Computed values

r2SCAN on r2SCAN+rVV10 geometries run on pristine RuAl(110), surface Al atom (bonded to 6 Ru and 2 Al, and to O of the adsorbate; level with the adsorbate-free surface's top heavy atom; one of 2 alike) beside reacted RuO4 (split into O2Ru (on Al and Ru) and 2 × O (on Al and Ru)), areal coverage of 1.00 per square nanometer (remark: other products may be lower) finished: Bader charge on Al in the ground state = 2.08 e, final-state partial charge on Al from Bader analysis, including the charge of the core hole = 1.02 e, peak-to-peak variation of the initial-state aluminum 2p3/2 shift among like atoms = 0.25 eV
r2SCAN+rVV10 run on Bi ad-cluster of 6 atoms on Mo(110), unreacted with the surface (remark: this method missed its lab check) finished: energy of the heaped or upright form less the flat-lying form = 4.90 eV
r2SCAN-D4//PBE0-D3(BJ) run on the gas-phase reaction TaEt5 + H2O → TaEt4(OH) + C2H6 (remark: not checked against measurements) finished: reaction enthalpy at 298 K = -182.0 kJ/mol
r2SCAN+rVV10//rev-vdW-DF2 run on dissociation of adsorbed AlH2Cl into adsorbed AlHCl and an adsorbed H atom on Al-terminated γ-TiAl(110) (remark: the same calculation in rev-vdW-DF2 missed its lab check; a bond is so stretched that an adsorbate may be little more than its pieces; the slab's lower magnetic state isn't used) finished: ETS − EIS, with the adsorbed reactant as initial state = 0.14 eV